Computed values

Q: What does transition-state theory on rev-vdW-DF2//r2SCAN+rVV10 give for the reaction O-H* + HfCl4 → O-HfCl3* + HCl at a full inhibitor layer of isopropanol (bound by iPrOH + OH* → C3H7O* + H2O; 5.0 per nm²) on OH-terminated amorphous HfO2 (6.7 OH nm⁻²) (supercell area 1.19 nm², p_gas = 10 Pa) (remark: not checked against measurements; from a constrained structure, not a true saddle; one patch of a glass that a learned potential made; with estimated vibrations)?
A: The log10 of the rate constant of the reaction from the adsorbed state in s⁻¹ (250 °C) is -11.1.